DFT results

GaAlSb2 [P-4m2], H on Sb's site, an ordered alloy, with the pure elements as reservoirs
functional: rev-vdW-DF2 with HSE06 band edges
remark: not checked against measurements
ΔHf (EF = E_VBM + Eg/2): 2.27 eV
stable charge state q at midgap EF: 0.00 e